r2SCAN predicts that Co1 Hf2 Ir2 Ni1 Zr2 (space group P-4m2, No. 115) has a net spin moment of 0.24 μ_B/atom. PBEsol+DMFT predicts that vanadium tetraphosphide (VP4) (space group C2/c, No. 15) has a maximum long-time d-shell magnetic moment in the paramagnetic phase of 0.620 μB, a largest instantaneous d-shell magnetic moment of 1.966 μB and a mass enhancement factor of 1.636. TM gives neutral antisite In on the Zr sublattice (InZr) in Ge1 In1 Zr4 (space group P4/mcc, No. 124) (supercell of 24 atoms) a near-Fermi-level density of states (DOS, window half-width ≈ 0.4 eV) of 0.814 states/eV per atom. r2SCAN gives Ca1 Ga1 I3 (110) (space group C2/m, No. 12) (6.5 Å thick layer) a nearest-neighbor distance averaged over all atoms of 2.990 Å, an extent of the slab's atomic coordinates along the surface normal of 6.287 Å and a shortest interatomic distance of 2.872 Å. SevenNet-l3i5 (machine-learned potential) predicts that a Mg-on-Zn substitution (MgZn) in N2 Sc3 Zn1 (space group P6_3/mmc, No. 194) (1-in-8 replacement) has a substitutional energy of 0.56 eV. HSE12 predicts that Ag2 Ge1 Hg1 S2 Te2 (110) (space group Fmm2, No. 42) (15.0 Å thick layer) has a computed lowest direct band-gap energy E_dir of 1.567 eV. PBEsol gives Be1 Te2 Zn1 (space group Pmc2_1, No. 26) a B0 of 55 GPa. HSE12s predicts that HgC4N2H4Br2 (100) (space group C2/m, No. 12) (17.9 Å thick layer) has an EA of 3.42 eV. HSE06 gives Bi1 O1 S1 (space group I4/mmm, No. 139) an effective mass of electrons of 0.34 m₀. PBEsol+DMFT gives the (100) surface of HfCoPt2 (space group I4/mmm) (3.9 Å film) a maximum long-time d-shell magnetic moment in the paramagnetic phase of 0.929 μB, a largest instantaneous d-shell magnetic moment of 1.656 μB and a mass enhancement factor of 2.186. HSE06 predicts that Rh4 Ti1 Zr3 (space group P4/mmm, No. 123) has a near-Fermi-level density of states (DOS, window half-width ≈ 0.4 eV) of 0.671 states/eV per atom. r2SCAN predicts that Mg3 Se4 Zn1 (space group I-42m, No. 121) has a C44 of 28.57 GPa, a maximum phonon frequency at Γ (simulation cell) of 309.8 1/cm, a Hill-averaged Poisson ratio of 0.334, an aggregate compressional wave velocity VP of 4.630 km/s, a transverse sound velocity vt of the polycrystalline aggregate of 2.310 km/s and a Debye temperature from elastic constants of 262.7 K. PBEsol gives a neutral interstitial C atom (C_i) in molybdenum mononitride (MoN) (space group Pm-3m, No. 221) (in the molybdenum-rich limit, using a cell of 24 atoms) an E_f of 0.13 eV. HSE06 gives Cs1 F1 I1 (110) (space group I4/mmm, No. 139) (9.3 Å thick layer) a computed Eg of 3.33 eV. r2SCAN gives Al1 F6 In2 (space group C2/m, No. 12) a near-Fermi-level density of states (DOS, window half-width ≈ 0.2 eV) of 0.052 states/eV per atom. r2SCAN predicts that a neutral Au vacancy in MgPtPdAu (space group Pmmm) (32-atom cell) has a near-Fermi-level density of states (DOS, window half-width ≈ 0.4 eV) of 0.523 states/eV per atom. r2SCAN+rVV10 gives Mg5 Ni1 (space group P4/mmm, No. 123) an average volume per atom of 19.2 Å³/atom. WC gives a Pb-on-Al substitution (PbAl) in purple plague (AuAl2) (1-in-16 replacement) (remark: doubtful: it includes the strain energy of another functional's geometry) a substitutional energy of 1.52 eV. r2SCAN gives Ba1 Co1 Cu1 F6 (100) (space group C2, No. 5) (8.4 Å thick layer) an EA of 5.74 eV. HSE12s predicts that Au1 Cu3 Pd2 (110) (space group P4/mmm, No. 123) (4.3 Å thick layer) has a workfunction of 4.94 eV. r2SCAN+SOC gives As1 In1 Se1 Zn1 (11-20) (space group R3m, No. 160) (8.3 Å thick layer) a computed lowest direct band-gap energy E_dir of 1.621 eV. MACE-MPA-0+D3(BJ) (machine-learned potential) gives Br6 Co1 Cs2 Sc1 (10-10) (space group P-3m1, No. 164) (19.7 Å thick layer) a surface formation energy of 0.19 J/m2. HSE06 gives Ga1 Mg2 Mn1 N4 (space group Pmn2_1, No. 31) a largest atomic spin magnetic moment of 1.863 μB. PBEsol predicts that Ga2 La3 Ni4 (010) (space group C2/m, No. 12) (8.4 Å thick layer) has a surface formation energy of 1.31 J/m2. PBEsol gives a neutral Al interstitial in Ni6AlTe2 (space group Cm) (36-atom cell, from the pure elements) (remark: doubtful: a label or description may not fit the structure that was computed) an E_f of 0.21 eV. BEEF-vdW gives Mo substituting for W in WIrO6 (space group Fm-3m) (1 in 4) (remark: doubtful: a missing or small moment may come from starting with too little spin, or none) a total spin moment per cell of 0.002 μB and a largest atomic spin magnetic moment of 0.003 μB. r2SCAN predicts that a Se-on-S substitution (SeS) (site 1 of 2) in C1 S3 Y4 (space group I4/mmm, No. 139) (1-in-12 replacement) has a substitutional energy of 0.66 eV. r2SCAN gives a Br-on-F substitution (BrF) (site 1 of 2) in silver fluoroborate (AgBF4) (space group Cmcm, No. 63) (1-in-24 replacement) an a-axis length of 6.993 Å, a lattice constant b of 6.504 Å, a cell length c of 7.268 Å, a mean shortest interatomic distance from the doping site of 2.094 Å and a change in average atomic volume of 3.858 %. r2SCAN+D3(BJ)-ATM gives an As-on-P substitution (AsP) (4-fold site) in Cu4 Ge1 P3 Sr2 (space group P-4m2, No. 115) (1-in-12 replacement) a substitutional energy of -0.04 eV. HSE06 gives C3 Cr2 N1 Ti2 (11-20) (space group R-3m, No. 166) (7.3 Å thick layer) a workfunction of 4.32 eV. LDA gives neutral antisite S on the Se sublattice (SSe) (site 2 of 2) in Hg4 S3 Se1 (space group P3m1, No. 156) (relative to the pure elements, supercell of 48 atoms) (remark: doubtful: it includes the strain energy of another functional's geometry) an E_f of -0.14 eV. PBEsol gives Nb substituting for Ta in GdTaO4 (space group P2/c) (1 in 4) a substitutional energy of 0.55 eV.